Calculated properties

## a free-standing (010) film of 5 cation layers cut from polar orthorhombic (Pca21) ZrO2, polar axis c, bare
r2SCAN+rVV10 results
remark: not checked against measurements; it may have no barrier to the lower form; only metastable
⟨M–O⟩ bond length of 4-coordinated O at the lower-vacuum-level termination: 2.24 Å
Bader charge averaged over O sites bound to 4 cations on the face of lower vacuum level: -1.38 e